Computed values

TaNb3O8 in Immm, No. 71, (001) face, 3.5 Å thick
functional: DFT (PBEsol)
specific surface energy: 1.4 J m⁻²